Calculated properties

When the carbon-containing Σ = 7 (321)[-111] symmetrical tilt boundary in face-centred cubic Ir (GB solute coverage = 1.21 atoms nm⁻²) is calculated with RPBE (remark: the same calculation in r2SCAN missed its lab check), the min. E_seg, E(most stable segregation site) − E(most stable site in bulk Ir) is -1.28 eV.